Computed values

compound & system & theory & remark & log10(k/s⁻¹) from the adsorbed state at 250 °C \\
\hline
OH-terminated amorphous HfO$_2$ (6.7 OH nm⁻²) & reaction O-H* + HfCpCl3 → O-HfCl3* + CpH (HfCpCl3 = trichloro(cyclopentadienyl)hafnium) at a full inhibitor layer of aniline (bound by aniline + OH* → C6H6N* + H2O; 4.2 per nm²), cell footprint 1.19 nm², gas pressure set to 10 Pa & transition-state theory on HSE06-D3(BJ)//r2SCAN+rVV10 & not checked against measurements; a surface atom is drawn up, over an unknown barrier; from a constrained structure, not a true saddle; one patch of a glass that a learned potential made; the inhibitors move aside, over an unknown barrier; with estimated vibrations & -24.6 \\